Calculations on CsGdZnSe3 in #63 (at a temperature of 600 K) with r2SCAN+rVV10 yield a frequency below which heat is carried in 100 nm grains (50%) of 43 cm-1 and a frequency below which heat is carried in 100 nm grains (90%) of 133 cm-1.